Ba₂Zr₆O₁₃ (space group C2/m, #12), neutral barium-on-zirconium antisite defect (site 2 of 3), 42-atom cell, from the pure elements | HSE (remark: doubtful: it includes the strain energy of another functional's geometry) | formation energy E_f: -0.61 eV
Sn₅HgSe₆ (space group C2/m, #12), neutral tin vacancy (site 3 of 3), 36-atom cell, from the pure elements | r²SCAN+SOC (remark: doubtful: it includes the strain energy of another functional's geometry) | formation energy E_f: 0.20 eV
Sn₂WMoS₈ (space group P3m1, #156), neutral tin vacancy (site 1 of 2), 36-atom cell, from the pure elements | r²SCAN+D3(BJ)-ATM | formation energy E_f: 3.87 eV
Ti₃MnFe₂ (space group P4/mmm, #123), neutral manganese-on-iron antisite defect, 24-atom cell, from the pure elements | MACE-MPA-0 (machine-learned potential) | formation energy E_f: 0.34 eV
Si₆C₅Ge (space group Pm, #6), neutral carbon vacancy (site 4 of 5), 24-atom cell, from the pure elements | r²SCAN-L (remark: doubtful: it includes the strain energy of another functional's geometry) | formation energy E_f: 3.08 eV
Ga2AlP3 (space group Cm), neutral P vacancy (site 4 of 6), 36-atom cell, from the pure elements | r²SCAN | formation energy E_f: 4.28 eV
MgAu₆In (space group P6̄m2, #187), neutral gold vacancy (site 1 of 2), 24-atom cell, from the pure elements | HSE (remark: doubtful: it includes the strain energy of another functional's geometry) | formation energy E_f: 0.51 eV
SrScSb (space group P4/nmm, #129), neutral strontium vacancy, 24-atom cell, from the pure elements | r²SCAN | formation energy E_f: 1.63 eV
Ge₂BiInTe₅ (space group P3m1, #156), neutral tellurium vacancy (site 4 of 5), 36-atom cell, from the pure elements | r²SCAN+rVV10 | formation energy E_f: 1.41 eV
Pt₅Sn (space group Cmmm, #65), neutral platinum vacancy (site 1 of 3), 36-atom cell, Sn-rich | r²SCAN+SOC (remark: doubtful: it includes the strain energy of another functional's geometry) | formation energy E_f: -0.21 eV
YPd2Al (space group P63/mmc), neutral Y-on-Al antisite, 32-atom cell, from the pure elements | HSE (remark: doubtful: it includes the strain energy of another functional's geometry) | formation energy E_f: 0.93 eV
WRu₂Ni (space group P4/mmm, #123), neutral nitrogen interstitial, 32-atom cell, from the pure elements | GGA-PBEsol | formation energy E_f: 0.68 eV
La2Pt3GaSi4 (space group P-4m2), neutral Si vacancy (site 2 of 3), 30-atom cell, from the pure elements | GGA-PBEsol | formation energy E_f: 2.20 eV
Zr₂ZnSi (space group Amm2, #38), neutral zirconium vacancy (next to 4 Si and 3 Zn), 28-atom cell, from the pure elements | r²SCAN+rVV10 | formation energy E_f: 4.54 eV
ordered CdSe₀.₆Te₀.₄ (space group I4̄m2, #119), neutral selenium vacancy (site 2 of 2), 30-atom cell, from the pure elements | r²SCAN (remark: doubtful: it includes the strain energy of another functional's geometry) | formation energy E_f: 2.81 eV
Mg₃CdZn₂Te₆ (space group Cm, #8), neutral magnesium vacancy (site 1 of 3), 36-atom cell, from the pure elements | PET-MAD-S 1.6 (machine-learned potential) | formation energy E_f: 3.48 eV
GaAl6P4As3 (space group Imm2), neutral As-on-P antisite (site 2 of 2), 28-atom cell, from the pure elements | PET-OMat-S (machine-learned potential) | formation energy E_f: 0.31 eV
Zr2InGa2 (space group P4/mbm), neutral Zr interstitial, 30-atom cell, from the pure elements | HSE (remark: doubtful: it includes the strain energy of another functional's geometry) | formation energy E_f: 0.35 eV
Pd₃Tl₂Se₂ (space group R3̄m, #166), neutral palladium vacancy, 28-atom cell, from the pure elements | HSE (remark: doubtful: it includes the strain energy of another functional's geometry) | formation energy E_f: 0.93 eV
Pt3Au (space group Pmmm), neutral Au-on-Pt antisite (next to 2 Au and 10 Pt), 32-atom cell, Pt-rich | r²SCAN+SOC (remark: doubtful: it includes the strain energy of another functional's geometry) | formation energy E_f: -0.11 eV
ScGa₂Al₃N₆ (space group P3m1, #156), neutral gallium-on-aluminum antisite defect (site 1 of 3), 36-atom cell, from the pure elements | HSE (remark: doubtful: it includes the strain energy of another functional's geometry) | formation energy E_f: 1.83 eV
ZrTiAs2Te2 (space group Imm2), neutral Zr-on-Ti antisite, 30-atom cell, from the pure elements | GGA-PBEsol | formation energy E_f: -0.49 eV
Sn5Ge2Si5 (space group P1), neutral Ge-on-Sn antisite (site 2 of 5), 24-atom cell, from the pure elements | HSE (remark: doubtful: it includes the strain energy of another functional's geometry) | formation energy E_f: -0.05 eV
HfMo₂CrN₄ (space group Pm, #6), neutral nitrogen vacancy (site 4 of 8), 32-atom cell, from the pure elements | MACE-MPA-0 (machine-learned potential) | formation energy E_f: 1.08 eV
Cd₄MnSe₄Te (space group I4̄, #82), neutral selenium vacancy, 30-atom cell, from the pure elements | HSE | formation energy E_f: 3.23 eV
In2AlP3 (space group C2221), neutral P-on-Al antisite, 24-atom cell, from the pure elements | r²SCAN+D3(BJ) (remark: doubtful: it includes the strain energy of another functional's geometry) | formation energy E_f: 3.52 eV
Ba₂TiRuO₆ (space group P4/mmm, #123), neutral oxygen vacancy (next to 2 Ru), 40-atom cell, from the pure elements | SevenNet-l3i5 (machine-learned potential) | formation energy E_f: 3.44 eV
MgIn₂Se₄ (space group P4̄2m, #111), neutral copper interstitial, 28-atom cell, from the pure elements | GGA-PBEsol | formation energy E_f: 0.71 eV
SnGe₇Si₄ (space group Pm, #6), neutral tin interstitial, 24-atom cell, from the pure elements | PET-OMat-S (machine-learned potential) (remark: doubtful: the cell, or its vacuum, may be too small for this result) | formation energy E_f: 3.14 eV
SrMgPdZn (space group R3m, #160), neutral magnesium vacancy, 32-atom cell, from the pure elements | HSE (remark: doubtful: it includes the strain energy of another functional's geometry) | formation energy E_f: 1.01 eV
SrCaGa4O8 (space group Imm2), neutral Sr interstitial, 28-atom cell, from the pure elements | r²SCAN | formation energy E_f: -0.55 eV
Ba₃In₂O₅Se (space group P4/mmm, #123), neutral copper interstitial, 33-atom cell, from the pure elements | r²SCAN (remark: doubtful) | formation energy E_f: 2.26 eV